First-principles data

hydrogen interstitial in low-density a-InGaZnO4 with a density of 4.75 g cm⁻³ (168-atom sample no. 1) was studied in DD-PBE0 (remark: a learned potential made the glass; not checked against measurements), where its transition level below conduction band (+1/-1, between each charge's most stable site, counting only the hydride at -1) equals 0.13 eV and its transition level below conduction band (+1/-1, between each charge's most stable site) equals 0.35 eV.